α-Al$_2$O$_3$ in R$\bar{3}$c, Au replacing Al (Au$_{Al}$), charge -1, spin 1/2, about C1 symmetry, nucleus: O with 3 Al at 1.78 to 1.90 Å and 1 Au at 2.42 Å, 2.42 Å from the atom with the most spin by HSE06 → atomic p spin population ρ$_p$ (PAW sphere) -0.005 electrons
2H-AlN, Ca replacing Al neighboring Ca replacing Al (Ca$_{Al}$–Ca$_{Al}$), charge +1, spin 3/2, about C1 symmetry, nucleus: N with 3 Al at 1.90 to 1.95 Å and 1 Ca at 2.19 Å, 3.46 Å from the atom with the most spin by HSE06 (remark: the ground state is unsure) → atomic p spin population ρ$_p$ (PAW sphere) 0.492 electrons